- GaF3(01-12) at its fivefold site, reaction Ga* + 3 F* + 2 CH3CN(g) → Ga vacancy + GaF3(CH3CN)2(g) at a top Ga atom (originally bonded to 5 F), 2.01 nm² cell: r²SCAN+rVV10 (remark: not checked against measurements) overall reaction energy per atom removed 3.03 eV